The reaction MoCl5 → MoCl4* + Cl* at a full inhibitor layer of butanethiol (bound by BuSH + OH* → C4H9S* + H2O; 5.7 per nm²) on native oxide of Co metal (wurtzite CoO(0001) model, 5.7 bridging OH groups per nm²) (A = 1.40 nm² per cell) was studied in r2SCAN+rVV10 (remark: not checked against measurements; a higher saddle may lie on the way; a surface atom is drawn up, over an unknown barrier; from a constrained structure, not a true saddle; its electronic state is in doubt; the top may be a constrained point on the way into the layer), where its transition-state energy relative to the separated reactants equals 1.33 eV and its ΔE‡ shift of the TS level by the inhibitor (inhibited − uninhibited, best site on each) equals 5.41 eV.
Within DFT (r2SCAN), the (213̄1) twin in hcp Hf (remark: this method missed its lab check; may depend on the cell's size; the boundary is a wide layer) is found to have a specific grain boundary energy of 0.892 J/m² and a grain boundary excess volume per unit area of 0.07 Å.
Within ωB97M-V/SMD//B3LYP-D4, the oxidation of the Si-Ge bond in the SiGe cluster model Si(OH)₃-GeH₃ by aqueous peracetic acid (stepwise oxidation mechanism, 3 additional explicit waters, etchant concentration 1 mol/L) (remark: this method missed its lab check; ωB97M-V's barriers for Ge and SiGe are far above those from measured etch rates) is found to have a free energy of activation ΔG_act (25 °C, max. rise from reactants or any prior minimum) of 81.2 kJ mol⁻¹, a log10 of the pseudo-first-order Eyring rate constant per bond in s⁻¹ at 25 °C and 1 mol/L etchant of -1.4 and a log10 of the dilute-limit bimolecular TST rate constant per bond in M⁻¹ s⁻¹ at 25 °C of -1.4.
Within transition-state theory on rev-vdW-DF2//r2SCAN+rVV10, the reaction MoCl5 → MoCl4* + Cl* at a full inhibitor layer of 3-hexyne (bound by hexyne + H* → C6H11*; 2.7 per nm²), less one molecule per cell, on OH-terminated a-MoO₃ (4.1 OH/nm²) as a model for molybdenum native oxide (A = 1.46 nm², P = 10 Pa) (remark: not checked against measurements; a product has no bond to the surface, and might desorb; one patch of a glass that a learned potential made; the product can fall back, so it assumes a further step that takes 1 s; the top may be a constrained point on the way into the layer; with estimated vibrations) is found to have a log10 of the site-normalized net reaction rate in s⁻¹ at 250 °C, with competing channels neglected of -1.3, a log10 of the site-normalized net reaction rate in s⁻¹ at 400 °C, with competing channels neglected of -4.4 and a log10 of the site-normalized net reaction rate in s⁻¹ at 550 °C, with competing channels neglected of -6.3.
Within HSE06//r2SCAN+rVV10, the Si₀.₅Ge₀.₅(100)-(2×1) surface with one H on each dimer atom, after F has replaced 0.8 H per nm² (surface area of 1.23 nm² per cell) (remark: one random arrangement of the alloy; r2SCAN+rVV10 missed its lab check on level shifts) is found to have a highest occupied energy level in the top half of the slab with respect to vacuum of -5.43 eV and an E_LUMO − E_vac for the upper half of the slab of -3.62 eV.
Within r2SCAN+rVV10, wz-AlN:Mg,Ti with 16.7% Mg and 16.7% Ti as percentages of all cation sites ((0001) epitaxial film, -2% biaxial strain, alloy modeled by one Al₃₂Mg₈Ti₈N₄₈ SQS) is found to have a mean Bader charge on Al atoms of 2.50 e, a mean Bader charge on Mg atoms of 1.69 e, a mean Bader charge on Ti atoms of 2.03 e and a mean Bader charge on N atoms of -2.29 e.
The reaction Sc-O + H2O → Sc-OH + H-O of one molecule with one Sc-O bond in Sc₂O₃ in non-crystalline form (at the saddle point for one 2.02 Å bond chosen for a low-lying saddle, Sc under attack bound to 6 O, departing O bound to 3 Sc at 98° and 123° from the bond) was studied in r2SCAN+rVV10 (remark: a learned potential made the glass; other bonds change too; the attacked bond doesn't fully break), where its imaginary-mode wavenumber with the rest of the host held rigid equals 120 cm-1, its distance between the attacked Sc and the leaving O equals 2.21 Å, its distance between the attacked Sc and the O of the molecule equals 2.22 Å, its internuclear distance r from the transferred H to the O of the attacking molecule equals 1.09 Å and its separation between the departing oxygen and the hydrogen being transferred equals 1.32 Å.
Within DFT (r2SCAN), an O atom (bonded to 3 Ga and 1 Zn; 3.44 Å from the defect) at an O vacancy holding two H (charge +2; as one H on metal and a hydroxyl; the missing O was bonded to 2 Ga and 1 Zn; nearest metals Ga at 1.7 Å, Zn at 1.9 Å, Ga at 2.5 Å, Ga at 3.1 Å and In at 3.5 Å) in amorphous In-Ga-Zn oxide (In:Ga:Zn = 1:3:2) (remark: such values missed their lab check; a learned potential made the glass) is found to have a NQCC C_Q for ¹⁷O of -1.42 MHz and an electric-field-gradient (EFG) asymmetry η of 0.39.
Within r2SCAN+rVV10, a top Sc atom (originally bonded to 5 F) carrying 1 CH3 (the surface has 1 F fewer) on ScF₃(100) at its fivefold site (surface area of 1.62 nm² per cell) (remark: a state may be metastable) is found to have a net Bader charge on the Sc atom of 2.20 e, a total ligand charge by Bader partitioning of -0.56 e, an outward atomic displacement of Sc of -0.08 Å, a shortest bond distance from the Sc atom to the surface of 2.00 Å and a number of bonds anchoring the scandium atom to the surface that remain of 5.
Within ωB97M-V/SMD//B3LYP-D4, OH⁻-induced splitting of Si(NH₂)₃-N(CH₃)SiH₃ (SiCN model cluster) at its Si–N bond under aqueous conditions (3 added explicit waters, c(etchant) = 1 mol/L, along the associative path) (remark: this method missed its lab check) is found to have a Gibbs energy of the fourth transition state relative to the separated reactants (Si-N breaks and 2 H transfers, 25 °C) of 63.9 kJ/mol and a Gibbs free energy of the product complex relative to the separated reactants at 25 °C of -26.8 kJ mol⁻¹.
An oxygen divacancy (Va_O–Va_O) in monoclinic ZrO₂ (charge +1, spin 1/2, on the O site with 4 Zr at a mean 2.21 Å and the O site with 3 Zr at a mean 2.09 Å, about C1 symmetry, nucleus: Zr with 6 O at 2.05 to 2.18 Å, 4.14 Å from the atom with the most spin) was studied in DD-PBE0 on HSE06 geometries (remark: hardly checked against measurements for such a metal; much of the isotropic part may be the PAW potential's error; the isotropic part is numerically unsure by about 3 MHz; the orbital term is left out, and may be large; the isotropic part lacks core polarization), where its isotropic hyperfine parameter a for zirconium-91 equals -50.8 MHz.
Within DD-r2SCAN, Ba replacing Hf (Ba_Hf) in monoclinic HfO₂ (P2₁/c, no. 14) (spin magnetic moments of 0 and 1 μB in charge states 0 and -1, respectively) (remark: one charge is never the lowest (negative U); such values missed their lab check) is found to have an effective vibrational energy ħΩ of the charge 0 state along the 0/-1 configuration coordinate of 48 meV, a structural relaxation energy of the q = -1 state from the atomic positions of the q = 0 state of 4.16 eV, a Huang–Rhys factor S for relaxation in charge state -1 from the geometry of charge state 0 of 130 and an effective vibrational energy ħΩ of the charge -1 state along the 0/-1 configuration coordinate of 31 meV.
An ordered monolayer of the carboxylic acid C9H18O2 (R-COOH → RCOO* + H*, R = octyl, H* on a surface anion) on bare m-WO₃(001) surface (3.69 × 10¹⁴ molecules/cm², 2 per cell) was studied in rev-vdW-DF2 (remark: protons moved, so the layer isn't quite the equation's product), where its number of gauche defects in the tails equals 0 per cell, its number of adsorbate–surface bonds averaged over the molecules equals 1 per molecule and its average O–W bond length (molecule–surface) equals 2.24 Å.
Within DLPNO-CCSD(T)/CBS//B3LYP-D4 plus ωB97M-V/SMD solvation, the reaction HCl + In(OH)₂(OInF₂(H₂O))(H₂O) → InF₂Cl(H₂O) + In(OH)₃(H₂O) in water (1 molar in pure water, molecules treated as undissociated, explicit solvent omitted) (remark: checked against only a few measurements) is found to have a Δ_rG(25 °C) of -40.2 kJ mol⁻¹.
Within hybrid DFT (HSE06), Ca replacing Al (Ca_Al) in corundum (Al₂O₃) (charge state -1) is found to have a minimum principal value of the onsite force-constant tensor Φ_ii of the calcium atom of 13.8 eV/Å², an on-site force constant of Ca along the intermediate principal axis of 25.1 eV/Å² and an on-site force constant of Ca along the stiffest direction of 25.1 eV/Å².
Within DFT (r2SCAN), an O atom (bonded to 2 In and 1 Ga; 3.75 Å from the defect) at an O vacancy holding two H (charge +2; as one H on metal and a hydroxyl; the missing O was bonded to 2 In, 1 Ga and 1 Zn; nearest metals Ga at 1.9 Å, Zn at 2.1 Å, In at 2.3 Å, In at 2.5 Å and Zn at 3.3 Å) in amorphous InGaZnO4 (cooled at 3 K/ps) (remark: not checked against measurements; a learned potential made the glass; without the cell's charged background, about 0.2 eV higher per unit of positive charge; with the core hole its sign may differ) is found to have an O 1s binding energy shift without final-state effects, relative to the O average in the defect-free film of 0.12 eV and a defect-induced initial-state shift in the O 1s binding energy of the same atom of -0.08 eV.
Within harmonic transition-state theory on r2SCAN+rVV10//rev-vdW-DF2, the rearrangement of adsorbed Ta(NH₃)Cl₃ to adsorbed Ta(HCl)(NH₂)Cl₂ on the N-terminated (101̄1) surface of ε-TaN (remark: the same calculation in rev-vdW-DF2 missed its lab check on barriers) is found to have a log10(k_1/s⁻¹), forward step, T = 200 °C of -10.4, a log10(k_1/s⁻¹), forward step, T = 300 °C of -6.5, a log10(k_1/s⁻¹), forward step, T = 400 °C of -3.7 and a common logarithm of the rate constant of the back reaction in s⁻¹ at 300 °C of 6.0.
The initial uptake of HfCl4 after the inhibitor trimethoxy(propyl)silane (100 Pa; a layer with a one-molecule gap in each cell wherever it stays) on TiN(111), with a full layer of O in the places of the next N, and H on one O in three versus amorphous SiO2 with 4.1 OH per nm² (precursor at 10 Pa) was studied in transition-state theory on optB88-vdW//r2SCAN+rVV10 (no better than guessing on published processes) (remark: r2SCAN+rVV10 missed its lab check on sticking probabilities; first steps on ideal surfaces, not a film's selectivity; one patch of a glass that a learned potential made; the slab has a lower form; this approach missed its lab check on selectivity), where its log10 of the uptake rate ratio, surface-oxidized TiN versus SiO₂, 150 °C equals 0.0, its log10 of the uptake rate ratio, surface-oxidized TiN versus SiO₂, 250 °C equals 0.0 and its log10 of the uptake rate ratio, surface-oxidized TiN versus SiO₂, 350 °C equals 0.0.
The γ-line for a rigid shift of 1/3[1̄1̄23] on the (112̄2) plane of InN (P6₃mc, no. 186) (interplanar spacing 1.14 Å at the slip plane) was studied in PBEsol on r2SCAN geometries (remark: not checked against measurements), where its unstable stacking fault energy γ_usf with relaxation only normal to the slip plane equals 2173 mJ/m².
B1 MgO with 8 substitutional Be on the Mg sublattice per 16-formula-unit supercell (lowest-energy config. found, stress = 0, SG P1, pseudocubic a ≤ b ≤ c) was studied in r2SCAN+rVV10 (remark: not checked against measurements; the rock-salt cell is probably only metastable; the rock-salt cell is far from its ideal form; includes local shifts around the defects), where its avg. Mg polar shift ∥ a equals 0.026 Å, its mean polar displacement Δ_Mg along b equals 0.080 Å, its average polar shift of Mg in the c direction equals 0.174 Å and its ionic polarization calculated from formal charges equals 37.3 μC/cm².
an isolated pair of neutral Cu and Sn atoms (lowest electronic state found, head-on collision, by centre-of-mass energy) was studied in scalar-relativistic PBE0 (remark: not checked against measurements), where its distance of closest approach r_0 at E = 1 eV equals 1.873 Å, its distance of closest approach r_0 at E = 3 eV equals 1.770 Å, its distance of closest approach r_0 at E = 10 eV equals 1.582 Å, its distance of closest approach r_0 at E = 30 eV equals 1.355 Å, its distance of closest approach r_0 at E = 100 eV equals 1.101 Å and its distance of closest approach r_0 at E = 300 eV equals 0.867 Å.
The band of the bend of NH bonded to Al and Hf (mixed with the symmetric N-C stretch of CH3 bonded to N; the higher in wavenumber of 2 such; one mode per cell) at the reacting site after the step N-H* + Hf(NMe2)4 → N-Hf(NMe2)3* + HNMe2 on NH₂/H-terminated AlN(101̄0) (one NH₂ on each surface Al, one H on each surface N) (in-plane cell area of 0.9 nm²) was studied in DFT-PBEsol (remark: not checked against measurements; the product may have lower forms; rough, from few k-points), where its I_IR per cell (in-plane, x + y) equals 250 km/mol.
Nb,N-codoped polar orthorhombic HfO₂ (Pca2₁) with Nb on 3.12% of cation sites and N on 1.56% of anion sites (fully relaxed, one Hf₃₁NbO₆₃N special quasirandom structure (SQS), single-domain, x_1 along the long axis and x_3 along P, with P referenced to fluorite) was studied in DFT (LDA) (remark: not checked against measurements), where its piezoelectric modulus d33 equals -2.3 pm/V, its piezoelectric modulus d31 equals -1.7 pm/V, its piezoelectric modulus d32 equals -1.9 pm/V, its piezoelectric modulus d15 equals -1.9 pm/V, its piezoelectric modulus d24 equals 7.8 pm/V and its effective d33,f of a film clamped by its substrate, along c equals -3.51 pm/V.
HfCl4 adsorbed on a full inhibitor layer of 2,2,6,6-tetramethyl-3,5-heptanedione (enol) (bound by Hthd + OH* → C11H19O2* + H2O; 1.4 per nm²), less one molecule per cell, on amorphous SiO2 with 4.1 OH per nm² (1.45 nm² cell) was studied in r2SCAN+rVV10 (remark: not checked against measurements; one patch of a glass that a learned potential made; the slab has a lower form), where its energy of molecular adsorption, with negative values meaning bound equals -1.45 eV.